Computed values

polar o-Hf0.5Zr0.5O2 with 9.38% of the cations replaced by Mg and 4.69% of the O sites left vacant as compensation, zero pressure, one Zr15Hf14Mg3O61 SQS
functional: r²SCAN+rVV10
mass per unit volume: 7.676 g/cm³
effective polar phonon frequency ω_eff: 283 cm-1

Cr-doped monoclinic Hf0.5Zr0.5O2 (P21/c) with Cr on 6.25% of cation sites and charge-compensating vacancies on 1.56% of O sites, zero pressure, one Hf15Zr15Cr2O63 SQS
functional: r²SCAN+rVV10
mass per unit volume: 7.757 g/cm³
effective polar phonon frequency ω_eff: 349 cm-1